Computed values

## Ga<sub>6</sub>S<sub>3</sub>Se<sub>2</sub>Te (P3m1, trigonal), +1% uniaxial strain parallel to [1-100]
PET-OMat-S+D3(BJ) (machine-learned potential) results
E(ε) − E(0): 0.614 meV/atom
stress along the uniaxial loading direction (positive for tension): 0.822 GPa

## Co<sub>4</sub>Rh (I4/m, tetragonal), external pressure of 8 GPa
PBEsol results
a-axis length: 5.555 Å
c: 3.507 Å
calculated density: 10.39 g/cm3
mean NN distance: 2.428 Å
smallest first-neighbour distance of rhodium: 2.490 Å
longest Rh bond length in the first coordination shell: 2.497 Å